BeO (beryllia) (P42/mnm, no. 136), small hole polaron
functional: r²SCAN
trapping energy: 0.71 eV
level above valence band: 2.76 eV
distortion energy: 2.05 eV
hopping barrier: 0.34 eV

BaMgAsF (P4/nmm, no. 129), electron trapped by its own lattice distortion
functional: r²SCAN
remark: no self-trapped carrier was found
trapping energy: 0.00 eV